crystal  space group  theory  result
LiCu5Al6Te12  C2, no. 5  DFT (r2SCAN)  mass per unit volume 5.03 g/cc; energy relative to competing phases 4 meV per atom; cohesive energy of the solid 3.40 eV per atom
Ta2MoN5  C2, no. 5  DFT (r2SCAN)  mass per unit volume 8.97 g/cc; energy relative to competing phases 108 meV per atom; cohesive energy of the solid 6.59 eV per atom
MnFeO3  Cc, no. 9  r2SCAN+U  calculated bandgap energy 1.25 eV
BiSbSe4  I41/acd  r2SCAN+rVV10  magnetic moment 0.00 Bohr magnetons per atom
Ba2CuO2(BO3)  P2/m, no. 10  DFT (r2SCAN)  calculated bandgap energy 0.64 eV
FeRh3Bi12  R-3, no. 148  r2SCAN+rVV10  magnetic moment 0.00 Bohr magnetons per atom
YMoSbO7  P-1  r2SCAN+rVV10  formation enthalpy -2.38 eV per atom
CsHgSI  P21/m  r2SCAN+rVV10  formation enthalpy -0.92 eV per atom